Task: estimate the r2SCAN+SOC result for V2CrS6 (P-31m, #162) (remark: doubtful: it includes the strain energy of another functional's geometry).
Answer: alloy formation enthalpy from the P-3m1 parent compounds VS2 and CrS2 -0.535 meV/atom